Simulation summary

According to r²SCAN+rVV10 with HSE06 band edges, RuB2(100) on a MgH2(100) substrate, coincidence cell 2 (remark: this method failed a lab check: a barrier's change between two metals on one substrate) has a barrier height ΦBn of 1.46 eV and a barrier height ΦBp of 3.42 eV.

At the r²SCAN+rVV10 with HSE06 band edges level, the CuAlTe2(001)/BaSnO3(100) heterojunction, coincidence cell 2 shows a ΔEv (CuAlTe2 relative to BaSnO3) of 0.824 eV and a ΔEc (CuAlTe2 relative to BaSnO3) of 0.351 eV.

According to r²SCAN+rVV10, MoSi2(101)/La2Hf2O7(110), coincidence cell 2 (remark: this method failed a lab check: work of separation) has an ideal work of separation (W_sep) of 0.940 J m⁻².

According to r²SCAN+rVV10, monazite-type calcium sulfate has a formation energy per atom of -2.44 eV/atom. In the lab, CaSO4 (anhydrite, Cmcm) shows a formation enthalpy of -342.4 kcal/mol (298 K).

According to r²SCAN+rVV10, P43212 Y2Ge2O7(001) on F-43m BeS(100) has a shortest nearest-neighbour distance across the interface of 1.53 Å.

At the r²SCAN+rVV10 level, TiAl3(101)/LaOS(110) (remark: this method failed a lab check: work of separation) shows an ideal work of separation (W_sep) of 2.11 J m⁻².

At the r²SCAN with HSE06 band edges level, Tm on top of BeTe(001) (remark: this method failed a lab check: a barrier's change between two contacts on one III–V crystal; this method failed a lab check: a barrier's change between two nitrides or other such compounds on Si or Ge; 4f levels left out) shows a barrier height ΦBn of 0.857 eV and a barrier height ΦBp of 1.55 eV.

At the r²SCAN with HSE06 band edges level, Re on top of Ge(111) shows a barrier height ΦBn of 0.606 eV and a barrier height ΦBp of 0.0462 eV.